DFT results

Crystal  Space group  System  Theory  Remark  Result
alpha-quartz SiO2  P3221  Ge on Si's site next to interstitial Cu, in its lowest form at each charge  HSE06  not checked against measurements  ΔV_rel (q = +1, EF = EV) 11.2 Å³; ΔV_rel (q = +1, EF = EC) 28.0 Å³; slope of defect formation energy vs. (001) biaxial tensile strain, charge state +1, Fermi level at VBM -52 meV/%; dE_f/dε for uniaxial stress ∥ [100] (ε > 0 in tension, q = +1, EF = E_VBM, min. over orientations) -37 meV/%; strain coefficient of the formation energy (tension positive) for uniaxial loading along [100] with free lateral relaxation, most positive over orientations, charge +1, Fermi level at EV -17 meV/%
clean InAs(110)  -  reaction Bi(CH3)3(g) → Bi(CH3)2* + CH3* (dissociative adsorption; Bi(CH3)2 goes to the As atom and CH3 to the In atom) at two bonded surface atoms (bare In and bare As), 1.57 nm² cell  r2SCAN+rVV10  -  TS distance between the Bi and As atoms that become bonded 3.16 Å; TS distance between the C and In atoms that become bonded 2.29 Å; TS bond length of the Bi–C bond that is cleaved 3.02 Å; lower limit of the transition-state imaginary frequency 142 cm^-1
HfO₂  Pca2₁  complex of a silicon dopant on a hafnium site and a strontium dopant on a hafnium site (Si_{Hf}–Sr_{Hf}), charge -2, C1 symmetry, local vibrational mode: the highest of 3  r²SCAN  its lab check passed, but had no case like this  isotopic shift Δν in the harmonic approximation (³⁰Si relative to ²⁸Si at the Si atom of the defect) -6.0 cm^-1
the aqueous cleavage of the Si-O bond of Si(NH2)(OH)2-OSiH3 (a cluster model of silicon oxynitride) by H2PO4⁻  -  3 further explicit waters, etchant at 1 mol/L, associative path  ωB97M-V/C-PCM//B3LYP-D4  this method missed its lab check; probably overstates the barrier, as another protonated group would leave first  effective activation Gibbs energy at 25 °C (maximum rise above the lowest preceding minimum, reactants included) 77.9 kJ mol⁻¹; log10 of the Eyring rate constant per bond (s⁻¹) at 25 °C and 1 M etchant -0.9
a-In₂O₃  -  O atom (neighbours In at 2.06 Å (which has 5 O), In at 2.17 Å (6 O), In at 2.20 Å (4 O); 2.69 Å from the defect) at an O vacancy with one H 2.8 Å away (charge -1; as H on metal; the missing O was bonded to 4 In; the metals nearest to the vacant site are In at 1.8 Å, In at 2.1 Å, In at 2.1 Å, In at 2.6 Å and In at 3.7 Å)  LAK on r2SCAN geometries  such values missed their lab check; a learned potential made the glass; it may ionize in a larger cell; metals trap two of the electrons, and in HSE06 such forms are almost never as stable as charge +1  C_Q(¹⁷O) 3.33 MHz; electric-field-gradient (EFG) asymmetry η 0.05
beta-Si₃N₄  -  silver interstitial (Agᵢ), charge 0, spin 1/2, about C3h symmetry, nucleus: N with 3 Si at 1.73 to 1.74 Å, 5.98 Å from the atom with the most spin, mean of 6 alike  r2SCAN on HSE06 geometries  in a test radical the isotropic part was over 25% off the all-electron value  ¹⁴N Fermi contact hyperfine constant 1.41 MHz; nitrogen-14 anisotropic hyperfine parameter (A∥ − a)/2 0.08 MHz
reaction Co(acac)2* → Co(CH3C(O)CHC(CH2)O)(acac)* + H* on Si-terminated CoSi2(111) precovered with 8.1 H per nm²  -  1.49 nm² cell, acac: acetylacetonate  rev-vdW-DF2  this method missed its lab check on clean surfaces' barriers; the layer has a lower arrangement that the search missed  activation energy (Ea) relative to the adsorbed reactant state 0.67 eV; TS energy vs. gas-phase reactant -1.39 eV; change in apparent activation energy relative to the clean surface, both measured from the gas phase 0.11 eV
Hf_Mo near the a-HfO₂/monolayer MoS₂ interface  -  3.0 Å from interface 2 on the monolayer MoS₂ side, 6-fold S-coordinated site  HSE06+D3(BJ)  one site in one model; a broken-symmetry spin state  ε(0/-1) − E_VBM, a-HfO₂ 1.59 eV; trap depth below the conduction band of amorphous HfO₂, 0/-1 transition 3.96 eV
perovskite BaTiO3 with 2 K for Ba and 2 Ta for Ti in 8 formula units  -  one quasi-random cell, stress-free, space group Cm, pseudocubic axes a ≤ b ≤ c, single domain at 0 K and fixed strain  LDA  the same calculation in r2SCAN+rVV10 missed its lab check; the cell is polar, so this may be a frozen ferroelectric's response  smallest principal value of the zero-frequency dielectric tensor 40.3; second-largest eigenvalue of the total (electronic + ionic) dielectric tensor 66.0; static dielectric constant κ along the highest-permittivity principal axis 86.8
amorphous InGaZnO₄ with a low mass density of 5.53 g cm⁻³  -  Ga atom (bonded to 4 O; 3.93 Å from the defect) at an O vacancy holding one H (charge -1; as H on metal; the missing O was bonded to 3 In and 1 Zn; nearest metals Zn at 2.1 Å, In at 2.3 Å, In at 2.5 Å, In at 2.5 Å and In at 2.8 Å)  LAK on r2SCAN geometries  such values missed their lab check; a learned potential made the glass; it may ionize in a larger cell; metals trap two of the electrons, and in HSE06 such forms are almost never as stable as charge +1; the sign means little, as η is near 1  C_Q (e²qQ/h) of ⁷¹Ga -8.7 MHz
amorphous In-Ga-Zn oxide (In:Ga:Zn = 1:1:4)  -  O atom (of a hydroxyl; neighbours Zn at 1.97 Å (which has 4 O), Zn at 2.08 Å (5 O), Zn at 2.21 Å (5 O); H at 0.976 Å; 0.98 Å from the defect) at interstitial H (charge +1; as a hydroxyl; nearest metals Zn at 2.4 Å, Zn at 2.5 Å, Zn at 2.5 Å, Zn at 2.7 Å and In at 3.2 Å), 1 eV broadening, energy scale calibrated to ZnO's measured peak  LAK with a full core hole on r2SCAN geometries  not checked against measurements; a learned potential made the glass  maximum cross-section σ_max of the 1st of 2 O K-edge absorption peaks 1.52 Mb; O K-edge XANES peak height (absolute cross section, 2nd of 2 peaks) 0.86 Mb
Cl on O's site in amorphous In-Ga-Zn oxide (In:Ga:Zn = 1:4:1)  -  charge -1, as a chloride ion, with two electrons trapped near it, with Cl bonded to Ga at 2.25 Å, Zn at 2.55 Å, Ga at 2.58 Å  r²SCAN  a learned potential made the glass; in a larger cell the conduction band may take its electrons  highest harmonic vibrational frequency of the defect atoms (host fixed) 296 cm^-1; net Bader charge of that chlorine atom -0.63 e